Computed values

dangling bond on a Ge atom back-bonded to two Ge and one Si, near the interface between SiO₂ and unstrained Si₀.₂₅Ge₀.₇₅(001), 0.5 Å into the Si0.25Ge0.75 from interface 2, total charge 0, reaction: Ge• + NH3 → Ge-NH2 + H
functional: LC-ωPBE
remark: one path at one site in one model; the bonds that change differ from those named; the released atom ends up bonded, not free; an end point may not be fully relaxed; the reactants have a lower arrangement; not checked against measurements
energy of the initial state relative to the neutral dangling bond alone and NH3 in the gas: 0.40 eV

Ga3≡As• dangling bond near the HfO₂/GaAs(110) interface, 1.2 Å into the GaAs from interface 2, the lower (110) face of GaAs against HfO2, total charge 0, reaction: As• + NH3 → As-NH2 + H
functional: HISS
remark: one path at one site in one model; the released atom ends up bonded, not free; not checked against measurements
energy of the initial state relative to the neutral dangling bond alone and NH3 in the gas: -0.30 eV
energy of the transition state relative to the neutral dangling bond alone and NH3 in the gas: 2.19 eV
energy of the final state relative to the neutral dangling bond alone and NH3 in the gas: 1.86 eV